The (010) surface of Ag2Cr2SiS6 (C2/m) (15.4 Å film) was studied in DFT (r2SCAN) (remark: not the ground state), where its average nearest-neighbour interatomic distance equals 2.327 Å, its distance between the top and bottom atomic planes of the slab equals 13.77 Å and its shortest interatomic distance d_min equals 2.265 Å. Within TASK, AgF6FeK (C2) is found to have a maximum spin magnetic moment on a single atom of 4.344 μ_B. Within DFT (r2SCAN), a neutral C vacancy defect (v_C) (next to 5 Nb and 1 Ta) in ordered Ta0.5Nb0.5C (P4/nmm) (32-atom host supercell) is found to have a mean radial shift ⟨Δr⟩ of the defect's first neighbours (negative if inward) of 0.054 Å and a displacement d_max of the most displaced host atom of 0.074 Å. Neutral Sb on the Zr site (Sb_Zr) (17-fold site) in PSb3Zr5 (P63/mcm) (supercell size: 36 atoms, reference: pure elements) was studied in DFT (LDA) (remark: doubtful: it includes the strain energy of another functional's geometry), where its E_form equals 3.47 eV.